Computed values

Compound; Space group; System; Theory; Result
NiAl12; Im-3; (001) surface, 3.7 Å film; r2SCAN; DOS within ~0.2 eV of E_F 0.358 states/eV per atom
(11-20)-oriented Zr2ZnN surface; No. 166; d_slab = 4.9 Å; HSE06; DOS within ~0.2 eV of E_F 0.429 states/eV per atom
Fe2Pt3Ni; P4/mmm; (110) surface, 7.6 Å film; r2SCAN; "DOS within ~0.2 eV of E_F 0.995 states/eV per atom; spin polarization near E_F -59.98 %; largest local spin magnetic moment μ_spin 3.447 Bohr magnetons"
FeCo4Pt; -; (10-10)-oriented slab, around 10 Å in thickness; r2SCAN; "DOS within ~0.2 eV of E_F 0.720 states/eV per atom; spin polarization near E_F -61.40 %; largest local spin magnetic moment μ_spin 3.071 Bohr magnetons"
PtZn3; No. 59; -; OFR2; DOS within ~0.2 eV of E_F 0.282 states/eV per atom
(100)-oriented Ru4NiSi5 surface; No. 12; d_slab = 11.7 Å; PBEsol; DOS within ~0.2 eV of E_F 0.468 states/eV per atom
Ti2NbPd; P4/mmm; -; PBEsol; "DOS within ~0.2 eV of E_F 0.844 states/eV per atom; mean carrier speed at the Fermi energy 3.669 10⁵ m/s; Voigt–Reuss–Hill shear modulus 54.58 GPa; modulus of elasticity (Hill average) 146.8 GPa; second-order elastic constant C11 209.8 GPa; second-order elastic constant C12 155.0 GPa"
(110)-oriented ZrTi2V2N5 surface; No. 139; d_slab = 4.2 Å; HSE06; DOS within ~0.2 eV of E_F 0.329 states/eV per atom
HfTi2Al4; I4/mmm; (101) surface, 4.1 Å film; r2SCAN; DOS within ~0.2 eV of E_F 1.406 states/eV per atom
Ta2MoGa; P4/mmm; (110) surface, 9.4 Å film; rMS-RPBEl; DOS within ~0.2 eV of E_F 0.730 states/eV per atom
Sc2Ag3Ga2; Cmmm; (110) surface, 12.0 Å film; r2SCAN; DOS within ~0.2 eV of E_F 0.550 states/eV per atom
Y3Zn2Si4; C2/m; (001) surface, 15.7 Å film; HSE06; DOS within ~0.2 eV of E_F 0.290 states/eV per atom
(100)-oriented Zr8Au surface; No. 139; d_slab = 4.8 Å; LDA; DOS within ~0.2 eV of E_F 1.762 states/eV per atom
(101)-oriented RhCu surface; No. 141; d_slab = 9.9 Å; LDA; DOS within ~0.2 eV of E_F 1.445 states/eV per atom
(110)-oriented Y2RuCo surface; No. 225; d_slab = 7.1 Å; PBEsol+SOC; "DOS within ~0.2 eV of E_F 1.301 states/eV per atom; largest local spin magnetic moment μ_spin 0.855 Bohr magnetons; maximum absolute m_orb over all atomic sites 0.102 Bohr magnetons"
(001)-oriented Pt2Cu surface; No. 63; d_slab = 7.7 Å; r²SCAN+SOC; DOS within ~0.2 eV of E_F 0.964 states/eV per atom